First-principles data

## ZrTa₂C₃ [P3̄m1, trigonal], (101̄0) face, film thickness 11.0 Å
optB88-vdW results
work function: 4.8 eV

## AuAg₅ [P3̄m1, trigonal], neutral silver self-interstitial, simulation box of 24 atoms
PBEsol results
density of states within about 0.4 eV of the Fermi level: 0.249 states/eV per atom

## Heusler Ni₂MgSn
PBE results
density of states within about 0.2 eV of the Fermi level: 0.499 states/eV per atom
mean Fermi velocity: 6.471 10⁵ m/s

## ordered Hf₀.₂Ti₀.₈N [C2/m, monoclinic], neutral nitrogen vacancy defect (next to 1 Hf and 5 Ti), vs. pure elements, 30 atoms/cell
PBEsol results
formation energy: 3.0 eV

## InGaAl₄N₆ [Cm, monoclinic]
vdW-DF-C09 results
theoretical widest gap near the Fermi level: 2.553 eV
theoretical gap between filled and empty levels: 2.553 eV

## B2 ScAl [Pm-3m], W substituting for Sc, 1 in 16
LDA results
remark: doubtful: it includes the strain energy of another functional's geometry
substitution energy: 2.1 eV

## bcc Fe [Im3̄m, cubic], (111) face, film thickness 4.9 Å
PBE results
remark: doubtful
mean distance to the nearest neighbour: 2.412 Å

## Ti2HfCN2 [I4/mmm], (110) surface, 4.4 Å film
PBE results
surface energy: 1.4 J/m²

## LaSi₂TaO₈ [I4̄m2, tetragonal], (100) face, film thickness 10.3 Å
r2SCAN results
surface energy: 0.5 J/m²

## ScInO3 [R-3], (0001) surface, 19.1 Å film
r2SCAN results
ionization energy: 6.4 eV

## PtTe [R3̄m, rhombohedral], antimony incorporated on the tellurium sublattice, 25% Sb-doped
PBE+D3(BJ) results
density of states within about 0.4 eV of the Fermi level: 0.485 states/eV per atom

## LuIn₂GaO₆ [R3, rhombohedral], chlorine incorporated on the oxygen sublattice (site 1 of 2), 1/24 substitution
r2SCAN results
remark: doubtful: it includes the strain energy of another functional's geometry
substitution energy: 3.9 eV